When rhombohedral strontium tin sulfide SrSnS3 (R-3) is calculated with r²SCAN+rVV10, the theoretical least direct gap is 2.18 eV and the theoretical band gap with spin-orbit coupling is 2.10 eV.
When Cr3Pd12Cu (P4/mmm) is calculated with r2SCAN meta-GGA, the volume is 14.6 Å³/atom.
We ran r²SCAN+U shifted to the HSE06 gap on monoclinic lithium barium cobalt fluoride LiBaCoF6 (P2_1/c) and found that its refractive index at 589 nm (along b) is 1.54, its refractive index at 589 nm (at 12° from a) is 1.55 and its refractive index at 589 nm (at 13° from c) is 1.63.
When tetragonal Ba2YAg3Bi4 intermetallic (P-4m2) is calculated with r²SCAN+rVV10, the mean Bader charge (Ba) is 1.29 e, the mean Bader charge (Y) is 1.55 e, the mean Bader charge (Ag) is -0.35 e and the mean Bader charge (Bi) is -0.77 e.